Calculated properties

PBE+D3(BJ) run on CuI (space group P4/nmm), sheet, 1 layer finished: cleaving energy = 0.35 J/m²
PBE+D3(BJ) run on monoclinic ordered Hf0.5Zr0.5S2 (space group No. 10), two-dimensional (2D) nanosheet, 2 layers finished: cleaving energy = 0.42 J/m²
PBE+D3(BJ) run on tetragonal stannous oxide, two-dimensional (2D) nanosheet, 4 layers finished: cleaving energy = 0.58 J/m²
SevenNet-0+D3(BJ) (machine-learned potential) run on monoclinic antimony(III) sulfide (space group No. 12), two-dimensional (2D) nanosheet, 1 layer finished: cleaving energy = 0.37 J/m²
MACE-MPA-0+D3(BJ) (machine-learned potential) run on WMoS2Se2 (space group Pm), sheet, 1 layer finished: cleaving energy = 0.50 J/m²
rev-vdW-DF2 run on Tl2O (space group R-3m), sheet, 3 layers finished: cleaving energy = 0.29 J/m²
optB88-vdW run on P-copper tungsten sulfide, two-dimensional (2D) nanosheet, 1 layer finished: cleaving energy = 0.35 J/m²
PBE+D3(BJ) run on monoclinic Mo2 Nb1 S8 W1 (space group No. 8), two-dimensional (2D) nanosheet, 1 layer finished: cleaving energy = 0.59 J/m²